Calculated properties

trigonal Al2CeGe2 (P-3m1) by BEEF-vdW → maximum site-projected spin moment 0.951 μ_B
trigonal RbGeVCl6 (P312), (11-20) facet, d_slab = 13.0 Å by DFT-LDA → maximum site-projected spin moment 2.075 μ_B
tetragonal CrPdO4 (I41md), (110) facet, d_slab = 6.7 Å by r2SCAN meta-GGA → maximum site-projected spin moment 1.701 μ_B
monoclinic barium metatantalate (C2/m), Ta-site Mo, 1 of 12 replaced by DFT (PBEsol) (remark: doubtful: two programs disagree under PBEsol) → maximum site-projected spin moment 0.464 μ_B
rhombohedral CeRbSe2 (R-3m), (11-20) facet, d_slab = 4.3 Å by r2SCAN+SOC → maximum site-projected spin moment 0.973 μ_B, highest atom-resolved orbital moment mL in absolute value 0.206 μ_B
Al2O3 (Pbcn), Mo substituting for Al, 6.25% Mo by HSE06 hybrid DFT (remark: doubtful: differences from other cells or methods may come from unequal k-meshes, smearings or other settings) → maximum site-projected spin moment 1.838 μ_B
elpasolite CrNaK2F6, (110) facet, d_slab = 11.7 Å by DFT-LDA → maximum site-projected spin moment 2.685 μ_B
tetragonal NiIrO4 (I41md), (110) facet, d_slab = 4.4 Å by DFT (PBEsol) (remark: doubtful) → maximum site-projected spin moment 0.278 μ_B
SrMnCr2O8 (P-3) by PBEsol+SOC (remark: not the ground state) → maximum site-projected spin moment 4.119 μ_B, highest atom-resolved orbital moment mL in absolute value 0.003 μ_B
tetragonal Ti3Tl3Cs6Br17Cl (I4mm) by DFT (PBEsol) → maximum site-projected spin moment 0.877 μ_B
cubic Co6BSn2 (Fm-3m), (111) facet, d_slab = 8.6 Å by DFT (PBEsol) → maximum site-projected spin moment 0.840 μ_B
brownmillerite In2Sr2O5, In-site Hg (6-fold site), 1 of 8 replaced by r2SCAN meta-GGA → maximum site-projected spin moment 0.231 μ_B
Rb2NiCl5 (I4mm), (100) surface, 14.1 Å film by HISS → maximum site-projected spin moment 1.064 μ_B
zincblende SiGe, Si-site Li, 1 of 27 replaced by HSE12s → maximum site-projected spin moment 0.255 μ_B
monoclinic MnCaCsCl6 (C2), (100) facet, d_slab = 6.9 Å by r2SCAN+rVV10 → maximum site-projected spin moment 3.670 μ_B
hexagonal MnNb3Se6 (P6322) by HISS → maximum site-projected spin moment 4.387 μ_B
triclinic V2NiF12 (P-1) by HISS → maximum site-projected spin moment 1.812 μ_B
orthorhombic Al5Ga3P8 (Amm2), neutral P-site vacancy (site 6 of 6), 32-atom supercell by EV93 → maximum site-projected spin moment 0.046 μ_B
tetragonal FeCa4O5 (I4/m), (100) facet, d_slab = 14.7 Å by HSE06 hybrid DFT → maximum site-projected spin moment 3.565 μ_B
zircon-type holmium vanadate by PBEsol+U+SOC → maximum site-projected spin moment 3.827 μ_B, highest atom-resolved orbital moment mL in absolute value 3.349 μ_B
YFeF6 (C2/m), (100) surface, 7.9 Å film by HISS → maximum site-projected spin moment 4.336 μ_B
Mn2PbBr6, sheet by DFT-LDA → maximum site-projected spin moment 4.782 μ_B
tetragonal TaNiO4 (I41md), (100) facet, d_slab = 9.8 Å by HSE06 hybrid DFT (remark: doubtful: two programs disagree under PBEsol) → maximum site-projected spin moment 1.712 μ_B
RaFeTeO6 (P312) by r2SCAN+rVV10 (remark: doubtful: the run may have ended in a false, metastable or unconverged electronic or spin state) → maximum site-projected spin moment 3.413 μ_B
Ga2V2O7 (C2/m), (110) surface, 14.6 Å film by SCAN+rVV10 → maximum site-projected spin moment 1.529 μ_B
rhombohedral Pt3MnO8 (R-3m), sheet, 2-layer-thick film by HSE06 hybrid DFT (remark: not the ground state) → maximum site-projected spin moment 2.924 μ_B
mullite-type Al4Bi2O9, Al-site Hg (6-fold site), 1 of 8 replaced by LMBJ → maximum site-projected spin moment 0.221 μ_B
MnCu4In (P63mc), (10-10) surface, 4.2 Å film by DFT (PBEsol) (remark: doubtful: the result may have an error that comes from the set-up or the analysis) → maximum site-projected spin moment 3.945 μ_B
monoclinic Pb2RuNaO6 (P21/c), (001) facet, d_slab = 4.0 Å by HSE06 hybrid DFT → maximum site-projected spin moment 0.503 μ_B
monoclinic V3Ca2O8 (C2/m) by r2SCAN+rVV10 → maximum site-projected spin moment 0.855 μ_B
tetragonal potassium manganese trichloride (P4/mbm) by PBEsol+SOC (remark: not the ground state) → maximum site-projected spin moment 4.455 μ_B, highest atom-resolved orbital moment mL in absolute value 0.003 μ_B [observed: KMnCl3 (β, Pnma): ordered moment = 3.78 μB (for Mn, spiral magnetic structure)]
tetragonal RhCs4O4 (I4/m), O-site F, 1 of 16 replaced by r2SCAN meta-GGA (remark: not the ground state) → maximum site-projected spin moment 1.474 μ_B